{"formula": "GaBiLa2Br3", "sg": "P4/mmm", "xc": "DFT (PBE)", "remark": "doubtful: the cell and its end members may not have kept one structure", "energy of mixing from La3GaBr3 and Bi3GaBr3 in the Pm-3m structure [meV/atom]": 26.62}
{"formula": "GaBi2LaBr3", "sg": "P4/mmm", "xc": "PET-OMAD-S (machine-learned potential)", "remark": "doubtful: the cell and its end members may not have kept one structure", "energy of mixing from La3GaBr3 and Bi3GaBr3 in the Pm-3m structure [meV/atom]": -9.953}